Computed values

## cubic columbium (Nb) in Im-3m, #229
r2SCAN results
density of states at the Fermi energy: 1.437 states/eV per atom
average v_F: 6.064 10⁵ m/s

## tetragonal Fe2CoNi in P4/mmm, #123
LDA results
density of states at the Fermi energy: 1.214 states/eV per atom
average v_F: 2.834 10⁵ m/s
near-E_F spin polarization: -23.37 %
maximum atom-resolved spin moment: 2.473 μ_B